## bare W(110) slab, reaction HfCp(NMe2)3 → C11H22HfN3* + H* (by C-H scission; HfCp(NMe2)3 = (cyclopentadienyl)tris(dimethylamido)hafnium) at a full inhibitor layer of ethanethiol (bound by EtSH → C2H5S* + ½ H2; 6.1 per nm²), 1.48 nm² periodic slab model
r2SCAN+rVV10 results
remark: an unconfirmed saddle
reacting C-H distance at the transition state: 1.79 Å
reacting H-W distance at the transition state: 2.49 Å
reacting C-W distance at the transition state: 3.75 Å